First-principles data

We ran DFT-r2SCAN on the (100) surface of CdSnO3 (C2/m) (11.6 Å film) and found that its computed band gap is 1.21 eV. Experiment gives bulk CdSnO3 (perovskite) a band gap of 3.0 eV. We ran DFT-PBEsol on Cu$_{2}$Ni$_{2}$Co (I4/mmm, tetragonal) and found that its formation energy is 0.00 eV/atom. We ran DFT-PBEsol on a (11$\bar{2}$0) slab of SnGe$_{2}$SeTe$_{2}$ (P3m1, trigonal) (d$_{slab}$ = 8.3 Å) and found that its computed band gap is 0.58 eV. When γ-SnF$_{2}$ is calculated with HSE06@PBE, the computed band gap is 4.05 eV. We ran DFT (LDA) on a neutral N vacancy in AlGaN2 (R-3m) (28-atom cell, from the pure elements) (remark: doubtful: it includes the strain energy of another functional's geometry) and found that its formation energy is 4.38 eV. We ran DFT-PBE on the (11-20) surface of GeSi3 (R3m) (5.8 Å film, hydrogen-capped) and found that its electron affinity is 3.19 eV. We ran DFT (LDA) on a (010) slab of Zn$_{3}$MgO$_{4}$ (Amm2, orthorhombic) (d$_{slab}$ = 11.5 Å) (remark: doubtful: the cell's symmetry or starting geometry may have kept it from a lower structure) and found that its ionization potential is 6.29 eV. When Pb$_{3}$Si$_{3}$N$_{8}$ (C2, monoclinic) is calculated with PET-MAD-S 1.6 (machine-learned potential), the volume is 13.0 Å³/atom. We ran DFT (LDA) on a (10$\bar{1}$0) slab of InAg$_{3}$ (P$\bar{3}$m1, trigonal) (d$_{slab}$ = 5.2 Å) and found that its work function is 4.61 eV. When Mg2CdZnTe4 (Pm) is calculated with DFT-PBEsol, the lattice constant a is 7.790 Å, the lattice constant b is 4.494 Å and the lattice constant c is 7.795 Å. When the (0001) surface of β-Ge3N4 (P63/m) (7.8 Å film) is calculated with HSE06@PBE, the electron affinity is 5.03 eV. We ran DFT-PBEsol on a 2D form of NiP$_{2}$SnSe$_{6}$ (C2, monoclinic) (layer count 2) and found that its largest spin moment on one atom is 1.010 μB. We ran PBE+D3 on a (001)-oriented film of SiO$_{2}$ (~9 Å thick) and found that its ionization potential is 8.11 eV. When a (001) slab of orthorhombic CuS (Cmcm, orthorhombic) (d$_{slab}$ = 21.9 Å) is calculated with PET-OMat-S (machine-learned potential), the surface energy is 0.59 J/m2. When the (110) surface of InPb4Te5 (I4/mmm) (6.4 Å film) is calculated with DFT-PBEsol, the work function is 4.33 eV. We ran DFT (LDA) on a 2D form of CaFCl (P3m1, trigonal) (layer count 1) and found that its hole mass (harmonic mean over directions) is 1.361 m_e. We ran DFT-r2SCAN on a (100) slab of NbTiO$_{4}$ (I$\bar{4}$m2, tetragonal) (d$_{slab}$ = 7.9 Å) (remark: doubtful: it includes the strain energy of another functional's geometry) and found that its surface energy is 0.80 J/m2. We ran DFT (LDA) on a (110) slab of chalcopyrite GaCuSe$_{2}$ (d$_{slab}$ = 7.9 Å) and found that its surface energy is 0.59 J/m2. We ran DFT-PBE on a (11$\bar{2}$0) slab of WNbCN (P3m1, trigonal) (d$_{slab}$ = 4.4 Å) and found that its mean distance to the nearest neighbour is 2.086 Å, its distance between the film's outermost nuclei is 2.856 Å and its shortest distance between two atoms is 2.027 Å. We ran DFT-PBE on a (11$\bar{2}$0) slab of Zn$_{3}$CdO$_{4}$ (P3m1, trigonal) (d$_{slab}$ = 8.4 Å) and found that its ionization potential is 5.86 eV. We ran SevenNet-l3i5 (machine-learned potential) on ZrHf$_{3}$Y$_{4}$O$_{14}$ (R$\bar{3}$m, rhombohedral) and found that its shear modulus (Hill average) is 90.33 GPa, its Young's modulus (Hill average) is 230.0 GPa, its highest zone-centre vibration of the computed cell is 768.8 cm⁻¹, its energy of mixing from Y2Hf2O7 and Y2Zr2O7 in the Fd-3m structure is -0.110 meV/atom, its Poisson's ratio (Hill average) is 0.273 and its longitudinal speed of sound in a polycrystal is 6.509 km/s. We ran DFT-PBE on neutral Mg$_{i}$ in double perovskite WMgBa$_{2}$O$_{6}$ (30-atom cell, μ$_{i}$ = μ$_{i}$(pure element)) (remark: doubtful: it includes the strain energy of another functional's geometry) and found that its formation energy is 5.98 eV. We ran DFT-PBEsol on a neutral O interstitial in ilmenite-type LiTaO3 (R-3) (40-atom cell, from the pure elements) (remark: doubtful: it includes the strain energy of another functional's geometry) and found that its formation energy is 0.88 eV. We ran DFT-PBE on Co3Ni2Si10 (P-1) and found that its density of states within about 0.4 eV of the Fermi level is 0.206 states/eV per atom.